{"formula": "TaN", "sg": "P-62m", "case": "oxygen trapped by the nitrogen vacancy", "xc": "RPBE on rescaled r²SCAN geometries", "remark": "not checked against measurements", "log10 of the vacancies per host atom needed to trap half of the O (100 °C)": -24.8, "log10 of the vacancies per host atom needed to trap half of the O (400 °C)": -14.0, "log10 of the vacancies per host atom needed to trap half of the O (800 °C)": -9.0}